{"formula": "InAlO2", "sg": "R-3m, no. 166", "case": "neutral Va_Al defect, 28-atom supercell, referenced to the pure elements", "xc": "r2SCAN", "ΔEf [eV]": 11.42}
{"formula": "Pd8Au3", "case": "(100) film, about 8 Å thick ({510} on the underlying cubic axes), with Pt for the outermost Pd", "xc": "r2SCAN", "D(E) averaged from about 0.2 eV below to about 0.2 eV above EF [states/eV per atom]": 1.334}